Computed values

rVV10 predicts that Pb₂TeCl₂ (No. 166) has an elastic modulus C13 of 19.58 GPa, an elastic modulus C33 of 24.65 GPa, an elastic modulus C44 of 14.77 GPa and a Hill-averaged Poisson ratio of 0.301.
HSE12s gives InAl₃PAs₃ (No. 25) (at 8 GPa) a computed E_gap of 1.73 eV.
r2SCAN meta-GGA predicts that AgPS (Pnma) (-2.4% biaxial strain in the (001) plane) has a maximum distance from P to its first-shell neighbors of 2.406 Å and a strain along the (001) plane normal of 2.538 %.
DFT (PBEsol) predicts that AlPS₄ (No. 82) has a static relative permittivity of 7.9.
HSEsol+SOC predicts that Ti4Ni3 (P6/mmm) has a computed E_gap of 0.00 eV.
PBEsol+DMFT predicts that ZrTiAs₂O (No. 12) has a largest lasting magnetic moment of any d shell in the paramagnetic regime of 0.038 Bohr magnetons, a highest instantaneous on-site magnetic moment of the d electrons of 1.490 Bohr magnetons and a mass enhancement m*/m of 1.083.
optB86b-vdW predicts that Pt₄InGa₃Ge₄ (No. 215) has a density of electronic states g(E) within roughly 0.4 eV on either side of the Fermi level of 0.325 states/eV per atom.
PET-OMat-S+D3(BJ) (machine-learned potential) gives Sn₂PtS₃Se₃ (No. 156) (under uniaxial strain of +1.2% in the [0001] direction) a volume of 22.2 A^3/atom.
DFT (PBEsol) predicts that Cs₃RbLi₂P₂ (No. 6) (under uniaxial strain of -1.5% in the [100] direction) has a volume of 32.9 A^3/atom.
DFT (PBEsol) gives InGa₄As₃Sb₂ (No. 160) a volume of 26.1 A^3/atom.
PET-MAD-S 1.6 (machine-learned potential) predicts that Ti₃MoWAl (No. 139) has a formation energy per atom of -0.20 eV/atom.
HSE06 hybrid DFT gives CoTeI (No. 59) (under uniaxial strain of +1.6% in the [100] direction) a computed E_gap of 0.00 eV.
HISS gives Ca₂CdZnTe₂Se₂ (No. 25) a computed lowest direct bandgap of 2.260 eV.
PET-OMAD-S (machine-learned potential) predicts that W3Mo5 (C2) has a volume of 15.5 A^3/atom.
r2SCAN meta-GGA predicts that InAl₄N₂P₃ (No. 160) ((101̄0) in-plane biaxial strain of +2%) has a frequency of the lowest Γ-point optical mode (negative values denote imaginary frequencies) of 62.00 cm^-1.
mTASK predicts that LiAlC (F-43m) has a hole conductivity effective mass (directional harmonic mean) of 0.422 m0.
DFT (PBEsol) predicts that Rb₂SrSn₂Se₄ (No. 12) (remark: doubtful) has an average ε∞ of 7.539 and a polarization-averaged long-wavelength refractive index of 2.746.
HSE06 hybrid DFT predicts that Rh₃Zn₂Sb (No. 164) has a bulk modulus B0 of 190 GPa.
DFT (PBEsol) predicts that chalcopyrite CdSiP₂ ((001) in-plane biaxial strain of -1.5%) (remark: without LO-TO splitting) has a highest Γ-point phonon frequency of 484 cm^-1.
r2SCAN meta-GGA predicts that ordered In₀.₅Ga₀.₅P (No. 115) (superlattice, 2/2 stacking) has a mass per unit volume of 4.467 g cm⁻³, a mean nearest-neighbour (NN) spacing of 2.442 Å, an a-axis length of 4.004 Å, a lattice constant c of 11.43 Å, an In–neighbour distance averaged over the 4 closest atoms of 2.529 Å and a Ga–neighbour distance averaged over the 4 closest atoms of 2.394 Å.
HSE06 hybrid DFT predicts that TaAuCuZn (No. 216) (remark: without LO-TO splitting) has a highest Γ-point phonon frequency of 161 cm^-1.
r2SCAN meta-GGA predicts that B₄P₃Sb (No. 156) (under uniaxial strain of -0.5% in the [11̄00] direction) has an a-axis length of 3.309 Å, a lattice constant c of 11.06 Å, a mass per unit volume of 4.072 g cm⁻³, a mean nearest-neighbour (NN) spacing of 1.995 Å, a smallest first-neighbour distance of antimony of 2.127 Å and a maximum distance from Sb to its first-shell neighbors of 2.289 Å.
mBEEF gives GaAl₂P₂As (No. 119) ((001) in-plane biaxial strain of +3%) a volume of 21.8 A^3/atom.
CHGNet 0.3.0 (machine-learned potential) predicts that SrCuTeF (P4/nmm) (+2.4% uniaxial strain along [100], other dimensions held) has a strain energy per atom of 2.619 meV/atom and a uniaxial normal stress (compression negative) of 1.639 GPa.
r2SCAN meta-GGA gives Ta₂CB (No. 164) an electrical resistivity at 300 K of 65.9 μΩ-cm.
r2SCAN meta-GGA gives HfAgGa (No. 187) a density of electronic states g(E) within roughly 0.2 eV on either side of the Fermi level of 0.475 states/eV per atom, a ⟨vF⟩ of 5.093 10⁵ m/s, an unscreened plasma energy averaged over polarisation directions of 4.453 eV, a Drude ħω_p (ab-plane component) of 3.782 eV, an ωp ∥ c of 5.557 eV and an orientation-averaged ρλ product of 13.95 10⁻¹⁶ Ω m².
DFT (PBEsol) gives Sc3InAl2N6 (Pmmm) a frequency of the lowest Γ-point optical mode (negative values denote imaginary frequencies) of 69.15 cm^-1.
r2SCAN meta-GGA gives TaTi2Mo9 (Immm) a mass per unit volume of 10.02 g cm⁻³, a mean nearest-neighbour (NN) spacing of 2.724 Å, an a-axis length of 4.467 Å, a b of 6.317 Å, a lattice constant c of 13.39 Å and a Ta–neighbour distance averaged over the 8 closest atoms of 2.741 Å.
r2SCAN meta-GGA predicts that AlB₃P₄ (No. 8) ((010) in-plane biaxial strain of +1.6%) has a volume of 14.1 A^3/atom.
DFT (PBEsol) gives SrZrO₃ (No. 62) (under +6.75% shear between [010] and [100]) a static relative permittivity of 39.8. In experiments on unstrained SrZrO3 (Pnma), the static permittivity is 30 (ceramic, at 11 GHz).
DFT (PBEsol) gives InGa4Al3P8 (R3m) a frequency of the lowest Γ-point optical mode (negative values denote imaginary frequencies) of 37.24 cm^-1, an average κL at 300 K of 30.60 W/m-K, a phonon thermal conductivity perpendicular to the c-axis at 300 K of 38.02 W/m-K, a c-axis phonon thermal conductivity κph at T = 300 K of 15.74 W/m-K and an average κL at 300 K (isotopically pure) of 31.55 W/m-K.
DFT (PBEsol) gives In₃Al₃PAs₅ (No. 156) a hole conductivity effective mass (directional harmonic mean) of 0.156 m0, a Hill-averaged shear modulus GH of 32.22 GPa, an E_VRH of 82.98 GPa, an elastic modulus C11 of 111.5 GPa and an elastic modulus C12 of 46.89 GPa.